First-principles data

1. bare Si(100), with buckled dimers (p(2×2)) versus amorphous Si2N2O with 1.7 NH2, 3.4 OH and 3.4 NH per nm², initial uptake of GeCl4 with no inhibitor, precursor partial pressure 10 Pa: transition-state theory on r2SCAN+rVV10 (no better than guessing on published processes) (remark: this method missed its lab check on sticking probabilities; first steps on ideal surfaces, not a film's selectivity; one patch of a glass that a learned potential made; the slab has a lower form; this approach missed its lab check on selectivity; uptake on bare Si may be too low) log10 of the ratio of the uptake rate on bare Si to that on Si2N2O at 400 °C 3.8, log10 of the ratio of the uptake rate on bare Si to that on Si2N2O at 500 °C 3.5, log10 of the ratio of the uptake rate on bare Si to that on Si2N2O at 600 °C 3.3